Computed values

- Ta$_{2}$B (ditantalum boride) in Pbcn, (001) surface plane, film thickness 11.3 Å: PET-OMat-S (machine-learned potential) surface energy 2.78 J/m^2
- TlGaSeTe(100) slab in P4/mbm, film thickness 8.5 Å: PW91 (remark: doubtful: it includes the strain energy of another functional's geometry) surface energy 0.15 J/m^2
- SrCaSi(001) slab in Pnma, film thickness 13.5 Å: PBE (remark: doubtful: it includes the strain energy of another functional's geometry) surface energy 0.76 J/m^2
- Cu3Au-type Pt$_{3}$Zn(111) slab, film thickness 4.5 Å: PBEsol surface energy 1.81 J/m^2
- SnHfS3 in Pnma, (010) surface, 5.5 Å film: LDA surface energy 0.81 J/m^2
- Ca$_{3}$Cu$_{2}$O$_{4}$Cl$_{2}$(101) slab in I4/mmm, film thickness 3.8 Å: LDA (remark: doubtful: it includes the strain energy of another functional's geometry) surface energy 1.20 J/m^2
- ordered Zr$_{0.5}$Ti$_{0.5}$N(11-20) slab in R-3m, film thickness 4.7 Å: PET-OMAD-S (machine-learned potential) surface energy 2.94 J/m^2
- CoCuAl(110) slab in F-43m, film thickness 5.8 Å: LDA (remark: doubtful: it includes the strain energy of another functional's geometry) surface energy 1.71 J/m^2
- NiAs-type PtBi in P63/mmc, (11-20) surface, 8.7 Å film: r2SCAN (remark: doubtful: it includes the strain energy of another functional's geometry) surface energy 0.68 J/m^2
- TaNb3S8 in Cmmm, (100) surface, 8.5 Å film: WC (remark: doubtful: it includes the strain energy of another functional's geometry) surface energy 0.46 J/m^2
- Co$_{2}$AlSi$_{2}$(0001) slab in P-3m1, film thickness 18.5 Å: r2SCAN (remark: doubtful: it includes the strain energy of another functional's geometry) surface energy 1.76 J/m^2
- Ba$_{2}$AgSb(110) slab in Fm-3m, film thickness 11.6 Å: PBEsol surface energy 0.49 J/m^2
- rutile titanium dioxide(001) slab, film thickness 5.8 Å: PBE (remark: doubtful: it includes the strain energy of another functional's geometry) surface energy 0.91 J/m^2 [experiment: TiO2 (rutile, P42/mnm): mean surface energy = 2.2 J/m² (anhydrous surface)]
- HfZr$_{2}$CN$_{2}$(010) slab in Imm2, film thickness 6.9 Å: PBEsol surface energy 1.70 J/m^2
- hexagonal WSi2 in P6222, (0001) surface, 8.8 Å film: PET-MAD-S 1.6+D3(BJ) (machine-learned potential) surface energy 2.33 J/m^2
- corundum-type Ti2O3 in R-3c, (0001) surface, 7.0 Å film: LDA (remark: doubtful: it includes the strain energy of another functional's geometry) surface energy 1.99 J/m^2